1. cubic Cr$_5$CuSe$_8$ (F$\bar{4}$3m, no. 216), at 600 K: r²SCAN (remark: metallic, and in good metals electrons carry most of the heat; the lattice part leaves out scattering by electrons, so may be too high) lattice thermal conductivity κ$_L$ 2.4 W/mK, lattice thermal conductivity κ$_l$ in the absence of isotopic disorder 2.4 W/mK, lattice thermal conductivity κ$_L$ for 100 nm grains 1.8 W/mK, lattice thermal diffusivity (D$_{lat}$) 1.2 mm²/s, constant-volume volumetric heat capacity ρc_v 1.98 MJ/(m³ K), C$_v$-weighted anharmonic phonon linewidth as % of frequency 2.6
2. orthorhombic Sn$_7$TiO$_{16}$ (Immm, no. 71), at 600 K: r²SCAN lattice thermal conductivity κ$_L$ 11 W/mK, lattice thermal conductivity κ$_l$ in the absence of isotopic disorder 11 W/mK, lattice thermal conductivity κ$_L$ for 100 nm grains 7.5 W/mK, lattice thermal diffusivity (D$_{lat}$) 3.4 mm²/s, constant-volume volumetric heat capacity ρc_v 3.20 MJ/(m³ K), C$_v$-weighted anharmonic phonon linewidth as % of frequency 2.4
3. orthorhombic Mg$_2$AlO$_5$B (Pbam, no. 55), at 600 K: r²SCAN a-axis lattice thermal conductivity 8.2 W/mK, lattice thermal conductivity along [010] 6.2 W/mK, lattice thermal conductivity κ$_l$ in the c direction 14 W/mK
4. Cs4BiSbCl12 (I41/amd), at 300 K: r2SCAN+rVV10 lattice thermal conductivity κ$_L$ 0.37 W/mK, lattice thermal conductivity κ$_l$ in the absence of isotopic disorder 0.38 W/mK, lattice thermal conductivity κ$_L$ for 100 nm grains 0.34 W/mK, lattice thermal diffusivity (D$_{lat}$) 0.29 mm²/s, constant-volume volumetric heat capacity ρc_v 1.28 MJ/(m³ K), C$_v$-weighted anharmonic phonon linewidth as % of frequency 7.1
5. tetragonal BaGeAs$_2$ (I$\bar{4}$2d, no. 122), at 300 K: r2SCAN+rVV10 a-axis lattice thermal conductivity 0.94 W/mK, lattice thermal conductivity along [010] 0.94 W/mK, lattice thermal conductivity κ$_l$ in the c direction 0.57 W/mK
6. trigonal Sr$_2$BaTe$_3$ (P$\bar{3}$m1, no. 164), at 600 K: r2SCAN+rVV10 a-axis lattice thermal conductivity 3.1 W/mK, lattice thermal conductivity along [010] 3.1 W/mK, lattice thermal conductivity κ$_l$ in the c direction 3.1 W/mK
7. Sr6YCr(BO3)6 (R-3), at 300 K: r2SCAN+U a-axis lattice thermal conductivity 2.1 W/mK, lattice thermal conductivity along [010] 2.1 W/mK, lattice thermal conductivity κ$_l$ in the c direction 2.5 W/mK
8. SrPdO3 (Cmcm), at 600 K: r²SCAN lattice thermal conductivity κ$_L$ 12 W/mK, lattice thermal conductivity κ$_l$ in the absence of isotopic disorder 12 W/mK, lattice thermal conductivity κ$_L$ for 100 nm grains 8.7 W/mK, lattice thermal diffusivity (D$_{lat}$) 3.7 mm²/s, constant-volume volumetric heat capacity ρc_v 3.16 MJ/(m³ K), C$_v$-weighted anharmonic phonon linewidth as % of frequency 1.5